Computed values

formula; symmetry; method; energy of formation [eV/atom]
Mg6Au5As; Immm, #71; DFT-r2SCAN; -0.55
In2AlCrS6; C2/c; DFT-r2SCAN; -0.91
TiV2N; P4/nmm, #129; DFT-r2SCAN; -1.01
SrY3(BO3)4; R32, #155; DFT-r2SCAN; -3.13
Ti11O14; P-1; r²SCAN+U; -2.89
Ta3Al3C; Fd-3m, #227; DFT-r2SCAN; -0.46
CrPd3Cu; C2/c; DFT-r2SCAN; -0.12
K3AgZr2Se6; C2/m, #12; r²SCAN+rVV10; -1.40
LiPu(HF2)2F2; P21/c; DFT-r2SCAN; -2.90
Na3Pa2ZrTe6; C2/m; r²SCAN+rVV10; -1.08
CaAgSF; P4/nmm, #129; DFT-r2SCAN; -2.21
Cs3PbGe2Br9; P-3m1, #164; r²SCAN+rVV10; -1.30
Ho(SO4)F; Pnma, #62; DFT-r2SCAN; -2.77
BaEuAu2As2; P-3m1; r²SCAN+rVV10; -1.07
Ir4Ge3Si; Pm, #6; DFT-r2SCAN; -0.43
Ag2SbSe2S; Cmc21, #36; r²SCAN+rVV10; -0.10
CrNi15Sb4; P4/mmm, #123; DFT-r2SCAN; -0.06
Ca2SF2; P-3m1, #164; DFT-r2SCAN; -3.50
NaBa3NbS6; R-3c; r²SCAN+rVV10; -1.95
KLaAg2Sb2; P-3m1, #164; r²SCAN+rVV10; -0.72
Ba4NpPu3O12; R-3, #148; r²SCAN+U; -3.38
Tl2MgMnCl6; P21/c; r²SCAN+U+rVV10; -1.62
Co8Ni3; C2/m; DFT-r2SCAN; 0.00
Al2CrO5; C2/c, #15; r²SCAN+U; -2.85
C14H16N6O2; Cc, #9; r²SCAN+rVV10; -0.06
Y3Ir2PtSn3; P-62m, #189; DFT-r2SCAN; -0.98
Ba3Cu6Ga5; Immm, #71; DFT-r2SCAN; -0.22
Sr3Ag2Au9; Immm, #71; DFT-r2SCAN; -0.54
YbSc2Bi; Cmcm; r²SCAN+rVV10; -0.61
CsCuO; Cmcm, #63; r²SCAN+rVV10; -1.09
Mg2Ag12Ga7; P-3, #147; DFT-r2SCAN; -0.04
Ba5Bi2O2; P4/mmm, #123; r²SCAN+rVV10; -1.93